Calculated properties

Compound  Symmetry  System  Functional  Compression modulus [GPa]  expt.
half-Heusler IrZrAs  -  -  r2SCAN  170  -
AgLiB$_{2}$O$_{4}$  P$\bar{1}$  -  r²SCAN+rVV10  66  -
Tl3Hg3ScO3  C2/m  -  r²SCAN+rVV10  27  -
Cr$_{2}$NiGeO$_{6}$  R3  -  r²SCAN+U  227  -
Sc3BeC4  Immm  -  r2SCAN  167  -
GaCoNi$_{2}$  Fm$\bar{3}$m  -  r2SCAN  189  -
Os$_{4}$W$_{3}$B$_{3}$  P6$_{3}$mc  -  r2SCAN  366  -
hexagonal diamond silicon  P6$_{3}$/mmc  -  r2SCAN  97  Si (Fd-3m): bulk modulus 99 GPa (experimental reference value)
Ru$_{5}$Ce$_{2}$B$_{4}$  Fmmm  treated as non-magnetic  r2SCAN  201  -
InAg$_{2}$Mg$_{3}$Sm$_{3}$  P$\bar{6}$2m  -  PBE  51  -
BaMn2P2  I4/mmm  -  r2SCAN  55  -
RuMoAs$_{2}$  Pmn2$_{1}$  -  r2SCAN  179  -